r²SCAN-L run on A15 Ti3Ir (space group Pm-3n), +1.5% uniaxial strain along [110] finished: energy relative to the unstrained structure = -1.934 meV/atom, uniaxial stress (+ tensile, − compressive) = 0.354 GPa
PBEsol run on CaAu4In2 (space group I4/mmm) finished: N(E) within ~0.2 eV of EF = 0.290 states/eV per atom
LDA run on Mo2S3Te, 2D sheet finished: average electron effective mass = 0.60 m0
PBEsol run on Sc4Ag2ZnAl (space group No. 166) finished: lowest zone-centre optic mode frequency (negative when imaginary) = 63.15 cm⁻¹
WC run on Fe2Pt5Zn (space group No. 139), no spin finished: N(E) within ~0.4 eV of EF = 1.411 states/eV per atom
SCAN run on CaCu2Se2 (space group No. 164) (remark: doubtful: it includes the strain energy of another functional's geometry) finished: E_f = -0.93 eV atom⁻¹
MACE-MPA-0 (machine-learned potential) run on Ga7N3As4 (space group No. 160) finished: G_VRH = 31.25 GPa, Young's modulus E in the Hill approximation = 82.90 GPa, elastic stiffness coefficient c11 = 112.5 GPa, elastic stiffness coefficient c12 = 55.24 GPa, elastic stiffness coefficient c13 = 57.01 GPa, elastic stiffness coefficient c33 = 164.3 GPa
r²SCAN+rVV10 run on W2Mo2Se3Te5 (space group No. 8), at 8 GPa finished: distance from Mo to its farthest first-shell neighbor = 2.689 Å, ΔV/V0 = -11.79 %
HSE06 run on Pb3SnTi2O9 (space group P4/mmm), at 1.5 GPa finished: theoretical Eg = 2.94 eV
LDA run on Co4STe3 (space group No. 99) (remark: doubtful: it includes the strain energy of another functional's geometry) finished: E_f = -0.27 eV atom⁻¹
HSE12s run on SrIn (space group R-3m), started as CuPt type finished: bulk modulus B = 23 GPa
PET-OMat-S (machine-learned potential) run on Mg2Zn4Se5S (space group No. 1) finished: lowest zone-centre optic mode frequency (negative when imaginary) = 54.74 cm⁻¹